When a S substitutional on P ($\mathrm{S_{P}}$) (8-fold site) in Zr$_{3}$Pd$_{4}$P$_{4}$ (space group Immm) (substituted fraction x = 1/12) is calculated with HSE06, the DOS within ~0.4 eV of E$_{F}$ is 0.291 states/eV per atom.
We ran r2SCAN on a N substitutional on C ($\mathrm{N_{C}}$) (site 1 of 3) in ZrTi$_{5}$C$_{6}$ (space group P$\bar{3}$m1) (substituted fraction x = 1/24) and found that its DOS within ~0.4 eV of E$_{F}$ is 0.145 states/eV per atom.
We ran HSE06 on a Cu substitutional on Ni ($\mathrm{Cu_{Ni}}$) (site 6 of 6) in Co$_{5}$Pt$_{3}$Ni$_{6}$ (space group P3m1) (doped with 16.7% copper) and found that its DOS within ~0.4 eV of E$_{F}$ is 0.411 states/eV per atom, its spin polarisation near the Fermi level is -38.39 %, its net μ$_{spin}$ per cell is 15.33 μ_B and its highest spin moment of any atom is 2.313 μ_B.
When Ta5WCN5 (space group Pm, monoclinic) is calculated with BEEF-vdW, the DOS within ~0.4 eV of E$_{F}$ is 0.160 states/eV per atom.
When a Si substitutional on Al ($\mathrm{Si_{Al}}$) (6-fold site) in Sc$_{3}$Cu$_{2}$Al$_{7}$ (space group C2/m) (substituted fraction x = 1/21) is calculated with LDA, the DOS within ~0.4 eV of E$_{F}$ is 0.397 states/eV per atom.
When a neutral missing La atom ($\mathrm{v_{La}}$) in SrLa$_{2}$Ag$_{2}$Al$_{7}$ (space group C2/m) (36-atom simulation cell) is calculated with r²SCAN+D3(BJ), the DOS within ~0.4 eV of E$_{F}$ is 0.410 states/eV per atom.
When neutral antisite Co on the La sublattice ($\mathrm{Co_{La}}$) in La$_{2}$Co$_{3}$PtAs$_{4}$ (space group P$\bar{4}$m2) (30-atom simulation cell) is calculated with r2SCAN, the DOS within ~0.4 eV of E$_{F}$ is 0.500 states/eV per atom, the spin polarisation near the Fermi level is -7.99 %, the net μ$_{spin}$ per cell is 6.346 μ_B and the highest spin moment of any atom is 1.851 μ_B.
We ran r2SCAN on a neutral Xe interstitial in HfZrGe2As2 (space group P4mm) (24-atom cell) and found that its DOS within ~0.4 eV of E$_{F}$ is 0.280 states/eV per atom.
We ran LDA on a Ta substitutional on Ti ($\mathrm{Ta_{Ti}}$) in TiMo$_{3}$ (space group Fm$\bar{3}$m) (substituted fraction x = 1/8) and found that its DOS within ~0.4 eV of E$_{F}$ is 0.769 states/eV per atom.
We ran rev-vdW-DF2 on Rh and found that its DOS within ~0.4 eV of E$_{F}$ is 1.422 states/eV per atom.
We ran PBEsol on a Mn substitutional on vanadium ($\mathrm{Mn_{V}}$) in TiVMo$_{2}$N$_{4}$ (space group P3m1) (substituted fraction x = 1/4) (remark: doubtful: the cells may differ in a second way, such as a distortion that only some of them made, so their differences needn't come from the stated change) and found that its DOS within ~0.4 eV of E$_{F}$ is 0.490 states/eV per atom.
When a Ge substitutional on Al ($\mathrm{Ge_{Al}}$) in MoRu$_{3}$Al$_{2}$ (space group P4/mmm) (substituted fraction x = 1/8) is calculated with HSE06, the DOS within ~0.4 eV of E$_{F}$ is 0.363 states/eV per atom.
We ran LDA on a Be substitutional on Al ($\mathrm{Be_{Al}}$) (site 1 of 2) in D022 NbAl$_{3}$ (doped with 16.7% beryllium) and found that its DOS within ~0.4 eV of E$_{F}$ is 0.321 states/eV per atom.
We ran PBEsol on MoPtPdNi (space group P4mm) and found that its DOS within ~0.4 eV of E$_{F}$ is 0.895 states/eV per atom.
When a W substitutional on Bi ($\mathrm{W_{Bi}}$) in Ag$_{2}$SnBiTe$_{4}$ (space group P2/m) (substituted fraction x = 1/4) is calculated with r2SCAN (remark: doubtful: a missing or small moment may come from starting with too little spin, or none), the DOS within ~0.4 eV of E$_{F}$ is 0.302 states/eV per atom.
When a neutral O interstitial in AuHf (space group P4/nmm) (32-atom cell) is calculated with r2SCAN, the DOS within ~0.4 eV of E$_{F}$ is 0.434 states/eV per atom.
We ran LDA on HfZr2Ti3Sn3 (space group Amm2) and found that its DOS within ~0.4 eV of E$_{F}$ is 0.800 states/eV per atom.
When a neutral Ca self-interstitial ($\mathrm{Ca_{i}}$) in Ca$_{2}$HfPt$_{7}$P$_{3}$ (space group I$\bar{4}$m2) (26-atom simulation cell) is calculated with r2SCAN, the DOS within ~0.4 eV of E$_{F}$ is 0.329 states/eV per atom.
We ran r2SCAN on a neutral Ni-on-Pd antisite (next to 4 Ni and 8 Pd) in Pd3Ni (space group P4/mmm) (32-atom cell) and found that its DOS within ~0.4 eV of E$_{F}$ is 0.950 states/eV per atom, its spin polarisation near the Fermi level is -46.18 %, its net μ$_{spin}$ per cell is 14.96 μ_B and its highest spin moment of any atom is 1.101 μ_B.
We ran TM on K$_{3}$Na$_{3}$Nb$_{8}$P$_{5}$O$_{35}$ (space group R32) and found that its DOS within ~0.4 eV of E$_{F}$ is 0.151 states/eV per atom.
We ran WC on HfTiP (space group P31m) and found that its DOS within ~0.4 eV of E$_{F}$ is 0.822 states/eV per atom.
When Cu substituting for Pd in HfPtPd2 (space group P4/mmm) (25% Cu) is calculated with LDA, the DOS within ~0.4 eV of E$_{F}$ is 0.712 states/eV per atom.
When a Te substitutional on Bi ($\mathrm{Te_{Bi}}$) (next to 4 Bi and 4 La) in LaGaBi$_{2}$ (space group P6/mmm) (substituted fraction x = 1/24) is calculated with r²SCAN+SOC, the DOS within ~0.4 eV of E$_{F}$ is 0.292 states/eV per atom.
We ran HSE06 on a neutral Co self-interstitial ($\mathrm{Co_{i}}$) in FeCoNi$_{4}$S$_{8}$ (space group I$\bar{4}$m2) (28-atom simulation cell) and found that its DOS within ~0.4 eV of E$_{F}$ is 0.327 states/eV per atom.
When La substituting for Sr in LiSr3IrO6 (space group R-3c) (1 in 12) is calculated with vdW-DF, the DOS within ~0.4 eV of E$_{F}$ is 0.395 states/eV per atom, the spin polarisation near the Fermi level is -51.16 %, the net μ$_{spin}$ per cell is 6.958 μ_B and the highest spin moment of any atom is 0.939 μ_B.
When a neutral missing Mo atom ($\mathrm{v_{Mo}}$) in MoCo$_{5}$ (space group R$\bar{3}$c) (36-atom simulation cell) is calculated with r²SCAN+rVV10, the DOS within ~0.4 eV of E$_{F}$ is 0.980 states/eV per atom, the spin polarisation near the Fermi level is -48.27 %, the net μ$_{spin}$ per cell is 46.12 μ_B and the highest spin moment of any atom is 1.951 μ_B.
We ran r2SCAN on a Mn substitutional on Ti ($\mathrm{Mn_{Ti}}$) in TiTa$_{2}$Nb$_{5}$C$_{4}$ (space group P3m1) (substituted fraction x = 1/4) and found that its DOS within ~0.4 eV of E$_{F}$ is 0.431 states/eV per atom, its spin polarisation near the Fermi level is 0.31 %, its net μ$_{spin}$ per cell is 1.606 μ_B and its highest spin moment of any atom is 3.063 μ_B.
When La$_{2}$RuN$_{3}$ (space group Immm) is calculated with PBEsol, the DOS within ~0.4 eV of E$_{F}$ is 0.664 states/eV per atom.
When CaMgY$_{2}$Au$_{4}$ (space group R$\bar{3}$m) is calculated with r2SCAN, the DOS within ~0.4 eV of E$_{F}$ is 0.517 states/eV per atom.
We ran PBEsol on Ir$_{6}$InAl (space group P4/mmm) and found that its DOS within ~0.4 eV of E$_{F}$ is 0.954 states/eV per atom.
We ran OFR2 on a neutral H interstitial in Sr2NiAuN (space group P4/mmm) (30-atom cell) and found that its DOS within ~0.4 eV of E$_{F}$ is 0.497 states/eV per atom.
When a Sb substitutional on Pt ($\mathrm{Sb_{Pt}}$) in Pt$_{2}$Si (space group I4/mmm) (substituted fraction x = 1/16) is calculated with r2SCAN, the DOS within ~0.4 eV of E$_{F}$ is 0.355 states/eV per atom.